Simulation summary

Crystal  Symmetry  System  Functional  Remark  Result
InGaZnO4  P2/m  interstitial Ga, Ga and Zn ordered in rows, charge +2, spin 1/2, about Cs symmetry, nucleus: O with 2 Ga at 1.93 to 2.03 Å and 2 In at 2.27 Å, 3.07 Å from the atom with the most spin  r2SCAN on HSE06 geometries  this charge is never the stable one  ¹⁷O CQ -1.90 MHz; N↑ − N↓ in the atom's Voronoi cell 0.068 electrons
the gas-phase ligand exchange TaBr5 + Si2H6 → TaHBr4 + SiH3SiH2Br  -  -  ωB97M-V//ωB97X-D3(BJ)  -  Eckart tunneling correction factor for the highest transition state at 100 °C 1; Eckart tunneling correction factor for the highest transition state at 200 °C 1; Eckart tunneling correction factor for the highest transition state at 300 °C 1; Eckart tunneling correction factor for the highest transition state at 400 °C 1
oxygen vacancy (V_O) close to the interface between amorphous Al₂O₃ and amorphous In₃GaZn₂O₈  -  4.2 Å into the amorphous In3GaZn2O8 from interface 2, at a site bonded to 3 In, Fermi level at the VBM of amorphous In3GaZn2O8, against O2 molecules  HISS  one site in one model; the defect moves or rebonds away from this site; not converged with the cell's size; a lower structure may be missing; not checked against measurements  ΔEf, charge state +2 -3.00 eV
H-passivated 2×1 Si(100) surface with each dimer atom capped by a single H  -  one impact of a neutral 25 eV Ar atom, incident along the normal, on a line that passes 0.35 Å from H 1.4 Å above the top and 0.28 Å from Si at the top, slab at 0 K, depths below the host's highest atom, negative above it  r2SCAN molecular dynamics  one trajectory, not a mean  change in potential energy ΔU at t = 34.7 fs 10.73 eV; change in potential energy ΔU at t = 56.9 fs 13.70 eV; change in potential energy ΔU at t = 116.4 fs 19.16 eV; change in potential energy ΔU at t = 182.6 fs 17.26 eV; change in potential energy ΔU at t = 291.3 fs 14.93 eV; change in potential energy ΔU at t = 353.5 fs 13.60 eV